DFT results

an O vacancy decorated with NH near the interface of amorphous HfO2 on amorphous In2O3 (a-In2O3 side of interface 1, d = 2.4 Å) was studied in r²SCAN (remark: one site in one model; one charge is only metastable; the glass itself may hold the carrier; the passivant doesn't stay bonded at the defect; includes a wider rearrangement of the stack; its depth differs with its charge; the same calculation in HSE06 missed its lab check), where its E_t − E_v (+2/+1), a-In2O3 equals 1.18 eV.